{"formula": "Rb4OBr2", "sg": "I4/mmm, no. 139", "xc": "HSE06", "calculated VBM–CBM gap [eV]": 1.73}
{"formula": "Sr2Ag2In", "sg": "P4/mbm, no. 127", "case": "(100)-oriented surface, 8.1 Å thick", "xc": "HSE06", "calculated VBM–CBM gap [eV]": 0.00}
{"formula": "Mg4PtPdGe2", "case": "thin (11-20)-oriented layer, ca. 9 Å thick, outermost magnesium exchanged for zinc", "xc": "r²SCAN", "calculated VBM–CBM gap [eV]": 0.00}
{"formula": "RbAuO2", "sg": "P2_1/m, no. 11", "xc": "PBEsol", "remark": "doubtful: two programs disagree under PBEsol", "calculated VBM–CBM gap [eV]": 1.53}
{"formula": "AuSn2Sb", "sg": "R3m, no. 160", "case": "(11-20)-oriented surface, 4.1 Å thick", "xc": "HSE06", "calculated VBM–CBM gap [eV]": 0.00}
{"formula": "V2Ti2O7", "sg": "C2/m, no. 12", "case": "(010)-oriented surface, 4.3 Å thick", "xc": "HSE06", "calculated VBM–CBM gap [eV]": 2.59}
{"formula": "La2Pd2O5", "sg": "P4_2/m, no. 84", "xc": "HISS", "calculated VBM–CBM gap [eV]": 3.91}
{"formula": "CaS2C2O6F6", "sg": "R-3, no. 148", "case": "2D slab, 2L", "xc": "HSEsol", "calculated VBM–CBM gap [eV]": 8.53}
{"formula": "Mg2Sc2Zr", "case": "thin (001)-oriented layer, thickness ≈ 11 Å, indices referred to the ordered cell, Hg substituted for the outermost Mg", "xc": "MVS", "calculated VBM–CBM gap [eV]": 0.00}
{"formula": "Zn4TeSe3", "sg": "I4mm", "xc": "HSE06", "calculated VBM–CBM gap [eV]": 2.45}
{"formula": "MnFeAs", "sg": "P-62m", "case": "(10-10) surface, 10.7 Å film", "xc": "HISS", "calculated VBM–CBM gap [eV]": 0.00}
{"formula": "ReSTe", "sg": "P-1, no. 2", "case": "2D slab, number of layers: 1", "xc": "HSEsol", "calculated VBM–CBM gap [eV]": 1.66}